crystal; system; functional; remark; oxygen-17 quadrupolar coupling C_Q [MHz]
InGaZnO₄ in a low-density amorphous state at 4.75 g/cm³; "O atom (bonded to 2 In and 1 Ga; to 3 In and 1 Ga without the defect; 3.29 Å from the defect) at an O vacancy holding two H (charge +2; as one H on metal and a hydroxyl; the missing O was bonded to 2 In and 1 Ga; nearest metals Ga at 1.7 Å, In at 2.0 Å, In at 2.4 Å, Ga at 3.3 Å and Zn at 3.8 Å)"; HSE06 on r²SCAN geometries; "such values missed their lab check; a learned potential made the glass"; -4.12